{"compound": "reactant complex of the gas-phase insertion Si(CH3)3(N(CH3)2) + SiHCl → CH3N(CH3)Si(CH3)2SiHClCH3", "system": "total electron spin 0", "method": "PW6B95-D3(BJ)//ωB97X-D3(BJ)", "remark": "not checked against measurements", "H − H(separated reactants) at 298 K [kJ mol⁻¹]": -121.6}
{"compound": "an intermediate of the gas-phase silylation Rh(acac)(cod) + SiH2Cl2 → Rh(SiHCl2)(cod) + Hacac", "system": "singlet, whose only reacting bonds are the old Rh-O and the new Rh-Si; Hacac: acetylacetone (enol), acac: acetylacetonate, cod: 1,5-cyclooctadiene", "method": "PBE0-D3(BJ)//ωB97X-D3(BJ)", "remark": "not checked against measurements", "H − H(separated reactants) at 298 K [kJ mol⁻¹]": -18.9}
{"compound": "reactant complex of the gas-phase protolysis Al(CH3CH(CH3)O)(CH3O)(CH3) + CH3OH → Al(CH3CH(CH3)O)(CH3O)2 + CH4", "system": "total electron spin 0", "method": "ωB97M-V//ωB97X-D3(BJ)", "remark": "not checked against measurements", "H − H(separated reactants) at 298 K [kJ mol⁻¹]": -91.4}
{"compound": "product complex (PC) for the ligand exchange Ti(CH3)Cl3(g) + Al(C2H5)3(g) → Ti(C2H5)(CH3)Cl2(g) + Al(C2H5)2Cl(g)", "system": "total electron spin 0", "method": "ωB97M-V//ωB97X-D3(BJ)", "remark": "not checked against measurements", "H − H(separated reactants) at 298 K [kJ mol⁻¹]": -96.7}
{"compound": "reactant complex of the gas-phase oxidative addition RhCp(CO) + PH3 → RhH(PH2)Cp(CO)", "system": "total electron spin 0", "method": "PBE0-D3(BJ)//ωB97X-D3(BJ)", "remark": "not checked against measurements", "H − H(separated reactants) at 298 K [kJ mol⁻¹]": -203.5}
{"compound": "the reactant complex of the gas-phase protolysis Co(acac)2 + CH3CH(CH3)OH → Co(CH3CH(CH3)O)(acac) + Hacac", "system": "quartet; Hacac: acetylacetone (enol), acac: acetylacetonate", "method": "PBE0-D3(BJ)//ωB97X-D3(BJ)", "remark": "not checked against measurements", "H − H(separated reactants) at 298 K [kJ mol⁻¹]": -26.6}
{"compound": "the product complex of the gas-phase protolysis TaH2(CH3O)Cp2 + CH3OH → TaH(CH3O)2Cp2 + H2", "system": "singlet", "method": "ωB97M-V//ωB97X-D3(BJ)", "remark": "not checked against measurements", "H − H(separated reactants) at 298 K [kJ mol⁻¹]": -50.7}
{"compound": "post-reaction complex of the silylation MoI4 + Si2H6 → Mo(SiH3)I3 + SiH3I in the gas phase", "system": "S = 1", "method": "PW6B95-D3(BJ)//ωB97X-D3(BJ)", "remark": "not checked against measurements", "H − H(separated reactants) at 298 K [kJ mol⁻¹]": 0.9}
{"compound": "reactant complex of the gas-phase ligand exchange Al(CH3)2Cl + Si(CH3)3(N(CH3)2) → Al(N(CH3)2)(CH3)2 + SiCl(CH3)3", "system": "total electron spin 0", "method": "PBE0-D3(BJ)//ωB97X-D3(BJ)", "remark": "not checked against measurements", "H − H(separated reactants) at 298 K [kJ mol⁻¹]": -117.3}
{"compound": "product complex (PC) for the ligand exchange IrCl(CO)3(g) + Al(C2H5)3(g) → Ir(C2H5)(CO)3(g) + Al(C2H5)2Cl(g)", "system": "total electron spin 0", "method": "PW6B95-D3(BJ)//ωB97X-D3(BJ)", "remark": "not checked against measurements", "H − H(separated reactants) at 298 K [kJ mol⁻¹]": -141.3}
{"compound": "reactant complex of the gas-phase ligand exchange Ti(CH3CH(CH3)O)4 + Al(CH3)3 → Ti(CH3CH(CH3)O)3(CH3) + Al(CH3CH(CH3)O)(CH3)2", "system": "total electron spin 0", "method": "PBE0-D3(BJ)//ωB97X-D3(BJ)", "remark": "not checked against measurements", "H − H(separated reactants) at 298 K [kJ mol⁻¹]": -106.8}
{"compound": "an intermediate of the gas-phase ligand exchange WH(O)F3 + BH3 → WH2(O)F2 + BH2F", "system": "singlet, with both the old and the new bonds", "method": "PW6B95-D3(BJ)//ωB97X-D3(BJ) (ωB97X-V for some structures)", "remark": "not checked against measurements", "H − H(separated reactants) at 298 K [kJ mol⁻¹]": -64.6}
{"compound": "reactant complex of the gas-phase ligand exchange V(N(CH3)2)4 + AlCl3 → V(N(CH3)2)3Cl + Al(N(CH3)2)Cl2", "system": "spin-1/2 state", "method": "PBE0-D3(BJ)//ωB97X-D3(BJ)", "remark": "not checked against measurements", "H − H(separated reactants) at 298 K [kJ mol⁻¹]": -176.3}
{"compound": "reactant complex of the gas-phase ligand exchange AlH(CH3CH(CH3)O)(CH3) + BH3 → AlH2(CH3CH(CH3)O) + BH2CH3", "system": "total electron spin 0", "method": "PW6B95-D3(BJ)//ωB97X-D3(BJ)", "remark": "not checked against measurements", "H − H(separated reactants) at 298 K [kJ mol⁻¹]": -173.1}
{"compound": "product complex of the gas-phase abstraction Ru(EtCp)2 + F → Ru(cyclo[C(CH2CH2)CHCHCHCH])(EtCp) + HF", "system": "spin-1/2 state", "method": "r2SCAN-D4//ωB97X-D3(BJ)", "remark": "not checked against measurements", "H − H(separated reactants) at 298 K [kJ mol⁻¹]": -189.0}
{"compound": "product complex of the gas-phase abstraction Pt(CH3)3Cp + O → Pt(CH2)(CH3)2Cp + OH", "system": "S = 1", "method": "ωB97M-V//ωB97X-D3(BJ)", "remark": "not checked against measurements", "H − H(separated reactants) at 298 K [kJ mol⁻¹]": -38.4}
{"compound": "the reactant complex of the gas-phase protolysis Sn(CH3)3F + HF → Sn(CH3)2F2 + CH4", "system": "singlet", "method": "r2SCAN-D4//ωB97X-D3(BJ)", "remark": "not checked against measurements", "H − H(separated reactants) at 298 K [kJ mol⁻¹]": -45.7}
{"compound": "the reactant complex of the gas-phase abstraction Rh(EtCp)(chd) + Br → Rh(cyclo[CH2CHCHCHCHCH])(EtCp) + HBr", "system": "doublet; chd: 1,3-cyclohexadiene", "method": "PBE0-D3(BJ)//ωB97X-D3(BJ)", "remark": "not checked against measurements", "H − H(separated reactants) at 298 K [kJ mol⁻¹]": -137.0}
{"compound": "reactant complex of the gas-phase oxidative addition NbCp(CO)3 + CH3CH2I → Nb(C2H5)CpI(CO)3", "system": "total electron spin 0", "method": "PW6B95-D3(BJ)//ωB97X-D3(BJ)", "remark": "not checked against measurements", "H − H(separated reactants) at 298 K [kJ mol⁻¹]": -107.4}
{"compound": "association complex formed by TiH3I and AlH3 in the gas phase before they exchange ligands to yield TiH4 and AlH2I", "system": "total electron spin 0", "method": "r2SCAN-D4//ωB97X-D3(BJ)", "remark": "not checked against measurements", "H − H(separated reactants) at 298 K [kJ mol⁻¹]": -196.4}
{"compound": "product complex (PC) for the ligand exchange SiCl2(CH2CH3)2(g) + Zn(C2H5)2(g) → SiCl(CH2CH3)3(g) + Zn(C2H5)Cl(g)", "system": "total electron spin 0", "method": "PW6B95-D3(BJ)//ωB97X-D3(BJ)", "remark": "not checked against measurements", "H − H(separated reactants) at 298 K [kJ mol⁻¹]": -97.5}
{"compound": "reactant complex of the gas-phase protolysis Pt(CH3)2(cod) + HBr → Pt(CH3)(cod)Br + CH4", "system": "singlet; cod: 1,5-cyclooctadiene", "method": "r2SCAN-D4//ωB97X-D3(BJ)", "remark": "not checked against measurements", "H − H(separated reactants) at 298 K [kJ mol⁻¹]": -38.4}
{"compound": "post-reaction adduct of the vapor-phase protonolysis Mo(N(CH3)2)4 + N2H4 → Mo(N(CH3)2)3(NH2NH) + HN(CH3)2", "system": "total electron spin 0", "method": "r2SCAN-D4//ωB97X-D3(BJ)", "remark": "not checked against measurements", "H − H(separated reactants) at 298 K [kJ mol⁻¹]": -42.7}
{"compound": "product complex (PC) for the ligand exchange MoO2F2(g) + TiCl4(g) → MoO2ClF(g) + TiCl3F(g)", "system": "total electron spin 0", "method": "ωB97M-V//ωB97X-D3(BJ)", "remark": "not checked against measurements", "H − H(separated reactants) at 298 K [kJ mol⁻¹]": -29.9}
{"compound": "encounter complex in the gas-phase protolytic reaction of Al(CH3)2Cl with CH3CH2OH yielding Al(CH3CH2O)(CH3)Cl and CH4", "system": "total electron spin 0", "method": "PW6B95-D3(BJ)//ωB97X-D3(BJ)", "remark": "not checked against measurements", "H − H(separated reactants) at 298 K [kJ mol⁻¹]": -97.1}
{"compound": "product complex of the gas-phase abstraction Ru(C2H5)Cp(CO)2 + F → Ru(CH3CH)Cp(CO)2 + HF", "system": "spin-1/2 state", "method": "PBE0-D3(BJ)//ωB97X-D3(BJ)", "remark": "not checked against measurements", "H − H(separated reactants) at 298 K [kJ mol⁻¹]": -201.3}
{"compound": "the product complex of the gas-phase silylation Co(CH2CHCH2)(CO)3 + SiHCl3 → Co(SiCl3)(CO)3 + CH3CHCH2", "system": "singlet", "method": "r2SCAN-D4//ωB97X-D3(BJ)", "remark": "not checked against measurements", "H − H(separated reactants) at 298 K [kJ mol⁻¹]": -82.3}
{"compound": "gas-phase pre-insertion complex of Pt(CH3)2(CO)2 and SiHCl leading to Pt(SiHClCH3)(CH3)(CO)2", "system": "total electron spin 0", "method": "PBE0-D3(BJ)//ωB97X-D3(BJ)", "remark": "not checked against measurements", "H − H(separated reactants) at 298 K [kJ mol⁻¹]": -78.6}
{"compound": "the reactant complex of the gas-phase oxidative addition W(CO)5 + HBr → WHBr(CO)5", "system": "singlet", "method": "PBE0-D3(BJ)//ωB97X-D3(BJ)", "remark": "not checked against measurements", "H − H(separated reactants) at 298 K [kJ mol⁻¹]": -69.9}
{"compound": "encounter complex in the gas-phase protolytic reaction of Ti(CH3O)Cl3 with CH3OH yielding Ti(CH3O)2Cl2 and HCl", "system": "total electron spin 0", "method": "ωB97M-V//ωB97X-D3(BJ)", "remark": "not checked against measurements", "H − H(separated reactants) at 298 K [kJ mol⁻¹]": -53.6}
{"compound": "product complex (PC) for the ligand exchange WBr5(g) + Al(CH3)2Cl(g) → WBr4Cl(g) + Al(CH3)2Br(g)", "system": "spin-1/2 state", "method": "ωB97M-V//ωB97X-D3(BJ)", "remark": "not checked against measurements; strong spin-orbit coupling is left out", "H − H(separated reactants) at 298 K [kJ mol⁻¹]": -96.5}
{"compound": "product complex (PC) for the ligand exchange ReCl5(g) + Zn(C2H5)2(g) → Re(C2H5)Cl4(g) + Zn(C2H5)Cl(g)", "system": "S = 1", "method": "PW6B95-D3(BJ)//ωB97X-D3(BJ)", "remark": "not checked against measurements; strong spin-orbit coupling is left out", "H − H(separated reactants) at 298 K [kJ mol⁻¹]": -196.0}